According to r²SCAN, Cl substituting for Cu at the coincidence interface of Al-terminated θ-CuAl2(001) with Ti(0001) (one impurity atom per 1.08 nm², near-coincidence match of 3:15 surface cells, in-plane rotation 15°, misfit accommodated by straining the titanium 0.1% and -3.6%) (remark: not checked against measurements; an idealized interface, with no sites tried inside the Ti; the partner has distorted; the host has moments that may be an artifact; the interface was relaxed in a higher electronic state; the conductor would break within itself first) has a free-surface segregation energy from a substitutional site in bulk CuAl2 (negative if bound) (solute on the Ti fracture surface) of -5.01 eV.

According to r²SCAN, S substituting for Al at the coincidence interface of Al-terminated θ-CuAl2(001) with TiN(001) (one solute atom per 0.72 nm², matched at 1:4 surface cells, rotated by 0°, TiN strained by 0.3% and 0.3%) (remark: not checked against measurements; an idealized interface, with no sites tried inside the TiN) has a free-surface segregation energy from a substitutional site in bulk CuAl2 (negative if bound) (solute on the TiN fracture surface) of -0.56 eV.